Simulation summary

zinc-blende ZnSe in F-43m, Se vacancy by DFT-HSE06 -> (+2/0) charge transition level above the VBM 1.41 eV, (+2/0) charge transition level below the CBM 1.01 eV
ordered ZnTe$_{0.5}$Se$_{0.5}$ in R3m, rhombohedral, Se$_\text{Zn}$ defect, crystallographic site 3a located at 0, 0, 0 by DFT-HSE06 -> (+2/+1) charge transition level above the VBM 0.04 eV, (+2/+1) charge transition level below the CBM 1.51 eV, (+1/0) charge transition level above the VBM 0.29 eV, (+1/0) charge transition level below the CBM 1.26 eV, (0/-2) charge transition level above the VBM 1.11 eV, (0/-2) charge transition level below the CBM 0.44 eV
rutile SnO2 in P42/mnm, Al on Sn's site next to Ga on Sn's site by DFT-HSE06 (remark: the host may rearrange around Al_Sn–Ga_Sn(+1); a lower state of Al_Sn–Ga_Sn(+1) may be missing) -> (+1/-1) charge transition level above the VBM 0.92 eV, (+1/-1) charge transition level below the CBM 1.92 eV
orthorhombic GeS in Pnma, Ni on Ge's site by DFT-HSE06 -> (0/-1) charge transition level above the VBM 1.02 eV, (0/-1) charge transition level below the CBM 0.67 eV
Heusler Fe$_2$TiSi, Sb$_\text{Si}$ defect by r2SCAN with HSE06 band edges -> (+1/0) charge transition level above the VBM 1.92 eV, (+1/0) charge transition level below the CBM 0.01 eV
ordered W$_{0.5}$Mo$_{0.5}$S$_2$ in Amm2, orthorhombic, v$_\text{S}$ defect, 4d position, fractional coordinates 0, 0.12, 0.33 by DFT-HSE06 -> (0/-1) charge transition level above the VBM 0.87 eV, (0/-1) charge transition level below the CBM 0.66 eV
diamond (C), v$_\text{C}$-As$_\text{C}$ complex by DFT-HSE06 -> (+1/0) charge transition level above the VBM 0.57 eV, (+1/0) charge transition level below the CBM 4.73 eV, (0/-1) charge transition level above the VBM 1.34 eV, (0/-1) charge transition level below the CBM 3.96 eV
HfS$_3$ (hafnium sulfide) in Cmcm, orthorhombic, As$_\text{S}$ defect, on the 8g position, fractional coordinates 0.2, 0.91, 0.25 by DFT-HSE06 -> (0/-1) charge transition level above the VBM 1.25 eV, (0/-1) charge transition level below the CBM 0.54 eV
GaTeF in Pm, monoclinic, Co$_\text{Ga}$ defect, crystallographic site 1b, atomic coordinates (0.14, 0.5, 0.52) by DFT-HSE06 -> (0/-1) charge transition level above the VBM 0.40 eV, (0/-1) charge transition level below the CBM 2.48 eV
ZnSiAsP in I2$_1$2$_1$2$_1$, orthorhombic, v$_\text{P}$ defect by DFT-HSE06 -> (+1/0) charge transition level above the VBM 0.70 eV, (+1/0) charge transition level below the CBM 1.11 eV, (0/-1) charge transition level above the VBM 0.98 eV, (0/-1) charge transition level below the CBM 0.84 eV
half-Heusler LiAlGe, Al$_\text{Li}$ defect by r2SCAN with HSE06 band edges (remark: further charges may be stable) -> (+2/+1) charge transition level above the VBM 0.37 eV, (+2/+1) charge transition level below the CBM 0.05 eV, (+1/0) charge transition level above the VBM 0.40 eV, (+1/0) charge transition level below the CBM 0.01 eV
CaBi2Ta2O9 in Cmc21, Bi on Ca's site by DFT-HSE06 (remark: further charges may be stable) -> (+1/0) charge transition level above the VBM 4.25 eV, (+1/0) charge transition level below the CBM 0.00 eV
Mg$_2$ZnN$_2$ (magnesium zinc nitride) in I4/mmm, tetragonal, v$_\text{Mg}$ defect by r2SCAN with HSE06 band edges -> (+4/+3) charge transition level above the VBM 0.25 eV, (+4/+3) charge transition level below the CBM 1.08 eV, (+3/+2) charge transition level above the VBM 0.33 eV, (+3/+2) charge transition level below the CBM 1.00 eV, (+2/+1) charge transition level above the VBM 0.44 eV, (+2/+1) charge transition level below the CBM 0.89 eV
Bi2(SeO3)2(SeO4) in C2/c, Cl on O's site, site 8f at 0.21 0.4 0.02 by r2SCAN with HSE06 band edges -> (+1/0) charge transition level above the VBM 2.48 eV, (+1/0) charge transition level below the CBM 2.51 eV, (0/-1) charge transition level above the VBM 3.19 eV, (0/-1) charge transition level below the CBM 1.80 eV
Mg4SnSe6 in Cc, Al on Sn's site by r2SCAN+rVV10 with HSE06 band edges -> (0/-1) charge transition level above the VBM 1.00 eV, (0/-1) charge transition level below the CBM 1.68 eV
Na6CdCl8 in Fm-3m, Cd on Na's site by DFT-HSE06 -> (+1/0) charge transition level above the VBM 4.45 eV, (+1/0) charge transition level below the CBM 1.14 eV, (0/-1) charge transition level above the VBM 4.90 eV, (0/-1) charge transition level below the CBM 0.70 eV